Computed values

r2SCAN+rVV10 gives CsYZnSe3 in Cmcm (no spin) a theoretical minimum direct band gap of 2.60 eV. Experimentally, CsYZnSe3 (orthorhombic, Cmcm) has a band gap of 2.41 eV (single crystal, (010) face).